Calculated properties

Crystal	Symmetry	System	Theory	Remark	Result	measured
IrBi3O7	Cmcm	P substituting for Bi (4-fold site), 1 in 12	PET-MAD-S 1.6 (machine-learned potential)	doubtful: the cell's symmetry or starting geometry may have kept it from a lower structure	ΔE_sub -0.45 eV	-
Li2Ba2SbBi	P-6m2	Zn substituting for Li (next to 3 Bi), 1 in 8	DFT-r2SCAN	-	lattice constant a 4.940 Å; unit cell dimension c 9.285 Å; doped-site bond distance d_avg, averaged over the 3 nearest neighbours 2.856 Å; change in cell volume per atom -0.482 %	-
Pb2O3	P2_1/c, no. 14	(001) face, 14.4-Å-thick slab	DFT (LDA)	-	conduction band minimum below the vacuum level 4.97 eV	-
Ga4NiRh2La	R-3m, no. 166	neutral lanthanum-site vacancy, supercell of 32 atoms	DFT-r2SCAN	-	mean radial displacement of the defect's first coordination shell (positive outward) -0.050 Å; largest displacement of a host atom 0.190 Å	-
stannite-type ZnCu2SiTe4	-	sodium-on-copper substitution, 1/10 substitution	HISS	-	calculated maximum bandgap in the neighbourhood of the Fermi energy 1.551 eV; calculated ε(lowest unoccupied) − ε(highest occupied) 1.551 eV	undoped ZnCu2SiTe4 (stannite, I-42m): band gap = 1.47 eV (300 K, direct)
Al2AgPd6	Fmmm, no. 69	-	DFT-PBEsol	-	bulk modulus B 177 GPa	-
SnMg2GeN4	Pmn2_1, no. 31	lead-on-tin substitution, 1/4 substitution	PET-OMat-S (machine-learned potential)	-	ΔE_sub 1.79 eV	-
TlTaSe3	Pnma	(001) surface, 14.7 Å film	DFT-HSE06	-	γ_surf 0.07 J m⁻²	-
Cd2HgSeTe2	P3m1	neutral Te vacancy (site 3 of 4), 36-atom cell	M05-2X	-	calculated maximum bandgap in the neighbourhood of the Fermi energy 3.343 eV; calculated ε(lowest unoccupied) − ε(highest occupied) 3.343 eV	-
AgPd14Mn	P4/mmm, no. 123	neutral palladium-site vacancy (site 3 of 5), supercell of 32 atoms	DFT-r2SCAN	-	mean radial displacement of the defect's first coordination shell (positive outward) -0.039 Å; largest displacement of a host atom 0.049 Å	-
GaPt2Y	P6_3/mmc, no. 194	(11-20) face, 10.8-Å-thick slab	DFT-r2SCAN	-	nearest-neighbor distance averaged over all atoms 2.655 Å; height difference between the highest and lowest nuclei in the film 8.594 Å; minimum interatomic distance 2.560 Å	-
Sn2PbK2Se4	C2/m, no. 12	(010) face, 4.2-Å-thick slab	DFT-r2SCAN	-	E_vac − E_VBM 4.90 eV	-